DFT results

Rb6ZnTe4 [P63mc] by r²SCAN+rVV10 -> calculated smallest direct gap 1.72 eV
NaVO3 [R-3] by DFT-PBEsol -> crystal density 3.57 g/cm3 [observed: NaVO3 (β, metamunirite, Pnma): density = 2.92 g/cm³ (calculated from unit cell, X-ray)]